First-principles data

## gaseous Zn(SH)⁻, singlet, anion of: (sulfanyl)zinc
ωB97X-D3(BJ) results
Zn-S distance: 2.527 Å